First-principles data

Q: What does r2SCAN meta-GGA give for orthorhombic CoTiSi (2 1 0) (Pnma)?
A: The surface energy is 2.4 J/m2.

Q: What does G0W0 with spin-orbit coupling give for cubic LuAP (LuAlO3) (Ia-3)?
A: The theoretical band gap is 6.9 eV.

Task: estimate the r2SCAN meta-GGA result for hexagonal Re7CN2 (P-6m2).
Answer: bulk modulus 419 GPa

Task: estimate the r2SCAN meta-GGA result for rhombohedral Al16Nd15O48 (10-14) (R32).
Answer: surface energy 1.5 J/m2

Task: estimate the r2SCAN meta-GGA result for orthorhombic Zr5YN8 (Pmn21).
Answer: energy of formation -1.7 eV/atom

Q: What does r2SCAN meta-GGA give for CuTiVS4 (Pmma)?
A: The bulk modulus is 98 GPa.

Task: estimate the r²SCAN+rVV10 result for monoclinic Bi3SbTe2 (C2/c).
Answer: volume 33 Å³/atom

Q: What does r2SCAN meta-GGA give for CsLuHf2O6 (Pmm2)?
A: The volume is 20 Å³/atom.

Q: What does r2SCAN meta-GGA give for triclinic FeGe16Si6O48P (P1)?
A: The strongest infrared line is 882 cm⁻¹, the strength of the strongest infrared line is 3095 km/mol per formula unit, the strength per volume of all the infrared lines is 52.23 km/mol per Å³, the share of the strongest infrared line in the strength of all is 6 % and the highest vibration at Γ, without the longitudinal shift is 1134 cm⁻¹.

Task: estimate the G₀W₀@HSE06 result for Li3As4O12 (C2/m) (start: HSE06).
Answer: band gap by G0W0 from HSE06 2.54 eV, least direct gap within one spin by G0W0 from HSE06 2.61 eV, splitting of the conduction edge between the spins by G0W0 from HSE06 3.69 eV and splitting of the valence edge between the spins by G0W0 from HSE06 0.10 eV

Q: What does r²SCAN+U, scaled to measurement give for tetragonal calcium hafnate (CaHfO3) (P42mc)?
A: The energy of Mn²⁺'s emission from r2SCAN+U is 1.77 eV.

Task: estimate the DFT-LDA result for trigonal Ga2Rh3Li (P-3m1) (compare: mixture).
Answer: volume in LDA 12.53 Å³ per atom and formation energy in LDA -0.669 eV per atom